Calculated properties

LDA run on HgSbTeI(010) slab (#8), film 6.4 angstroms in thickness finished: electron affinity = 4.25 eV
r²SCAN-L run on Ca5As4P4(010) slab (#12), film 18.1 angstroms in thickness finished: electron affinity = 2.33 eV
PBEsol run on AgBi3O4Br2 (Amm2), (110) surface, 5.9 Å film finished: electron affinity = 3.15 eV
r²SCAN+SOC run on MoSc3N4(010) slab (#13), film 12.4 angstroms in thickness finished: electron affinity = 2.00 eV
N12 run on Hg3BeS4(100) slab (#121), film 14.0 angstroms in thickness finished: electron affinity = 5.40 eV
HSE06 run on SnHfO4, (001) slab, around 10 Å in thickness, indices relative to the ordered structure's axes finished: electron affinity = 3.86 eV
HSE06+D3 run on PtSnTi2Se8 (#12), nanosheet, 2-layer-thick film finished: electron affinity = 5.24 eV
HSE06 run on MgCd5Te6 (Cm), (010) surface, 6.9 Å film finished: electron affinity = 3.45 eV
HSE12 run on ZnSnS2, substitutional Cu impurity at the Zn site in a sheet, 1 out of 8 (remark: doubtful) finished: electron affinity = 5.34 eV
r2SCAN run on CuAgO2(010) slab (#14), film 6.5 angstroms in thickness finished: electron affinity = 5.14 eV
r2SCAN run on NbTlOF4(100) slab (#5), film 9.3 angstroms in thickness finished: electron affinity = 3.65 eV
HISS run on Na5InO4 (Pmmn), (010) surface, 15.2 Å film finished: electron affinity = 1.55 eV
r²SCAN+rVV10 run on SnMgO2 (#25), nanosheet, 1-layer (remark: doubtful) finished: electron affinity = 1.99 eV
PBEsol run on TaMg2N3(010) slab (#12), film 9.2 angstroms in thickness finished: electron affinity = 4.08 eV
HSE06 run on K2PbSn2Se4 (C2/m), (010) surface, 8.3 Å film finished: electron affinity = 2.32 eV
LDA run on Ga2InB2Sb5(11-20) slab (#160), film 4.1 angstroms in thickness finished: electron affinity = 4.03 eV